Calculated properties

[ωB97M-V/C-PCM//B3LYP-D4] aqueous Ga(OH)F(H2O)-OGa(OH)2(H2O) + HF + H3O⁺ reaction (Ga–O cleavage, Ga2O3 cluster model), 3 additional explicit water molecules, 1 M preassociated etchant, incoming ligand binds to the metal first (remark: this method missed its lab check; includes the metal's uptake of water; the metal may hold too few waters; forms with a further bridge, which can be much lower, were left out): relative free energy of the product complex (PC) at 25 °C, with the sum of the isolated reactants set to zero = -70.7 kJ/mol
[LC-ωPBE-D3(BJ)/SMD//B3LYP-D4] aqueous cleavage of the Si-O bond of Si-OH at a corner of the cube Si8O12, whose other corners bear H (a cluster model of SiO2) by HF2⁻, associative attack at 1 molar etchant, with 3 more water molecules included explicitly (remark: this method missed its lab check): relative free energy of the product complex (PC) at 25 °C, with the sum of the isolated reactants set to zero = 42.4 kJ/mol
[ωB97M-V/SMD//B3LYP-D4] Si-Si bond oxidation of SiH3-SiH3 (silicon cluster model) by HO2⁻ in aqueous solution, non-concerted oxidation, 1 mol dm⁻³ etchant, no further explicit water molecules (remark: this method missed its lab check; with so few waters the separated reactants lie too high, so the etchant seems too reactive): relative free energy of the product complex (PC) at 25 °C, with the sum of the isolated reactants set to zero = -521.8 kJ/mol
[r²SCAN-D4/SMD//B3LYP-D4] the aqueous cleavage of the Si-Si bond of Si(NH2)3-SiH3 (a cluster model of silicon-rich nitride) by water, 3 further explicit waters, in pure water, associative path (remark: this method missed its lab check): relative free energy of the product complex (PC) at 25 °C, with the sum of the isolated reactants set to zero = -127.5 kJ/mol
[LC-ωPBE-D3(BJ)/SMD//B3LYP-D4] the aqueous cleavage of the In-O bond of In(OH)2(H2O)-OIn(OH)2(H2O) (a cluster model of In2O3) by H3PO4, 3 further explicit waters, etchant at 1 mol/L, a path on which the metal first binds the new group (remark: this method missed its lab check; includes the metal's uptake of water; the metal may hold too few waters; forms with a further bridge, which can be much lower, were left out): relative free energy of the product complex (PC) at 25 °C, with the sum of the isolated reactants set to zero = -89.2 kJ/mol
[ωB97M-V/SMD//B3LYP-D4] Si–Ge bond cleavage in SiH2(OH)-GeH3 (SiGe cluster model) by OH⁻ and N(CH3)4⁺ in aqueous solution, associative route in 1 M pre-associated etchant with 3 extra explicit solvent waters (remark: this method missed its lab check): relative free energy of the product complex (PC) at 25 °C, with the sum of the isolated reactants set to zero = -101.0 kJ/mol
[r²SCAN-D4/SMD//B3LYP-D4] wet-etch reaction in which aqueous F⁻ breaks the Si-Si bond of silicon modeled as a Si(SiH3)(OH)2-SiH3 cluster, 1 extra explicit H2O, 1 M etchant, associative mechanism (remark: this method missed its lab check; with so few waters the separated reactants lie too high, so the etchant seems too reactive): relative free energy of the product complex (PC) at 25 °C, with the sum of the isolated reactants set to zero = -116.0 kJ/mol
[ωB97M-V/SMD//B3LYP-D4] the aqueous cleavage of the Si-O bond of SiF3-OTi(OH)3 (a cluster model of a silicate of Ti) by acid hydrolysis with H3O⁺, 3 further explicit waters, etchant at 1 mol/L, associative path (remark: this method missed its lab check; includes the metal's uptake of water; the metal may hold too few waters; forms with a further bridge, which can be much lower, were left out): relative free energy of the product complex (PC) at 25 °C, with the sum of the isolated reactants set to zero = 2.8 kJ/mol